Calculated properties

Formula	Space group	Theory	N(E) within ~0.4 eV of E_F [states/eV per atom]
Ta2W3C5	Amm2	v2-sregTM	0.503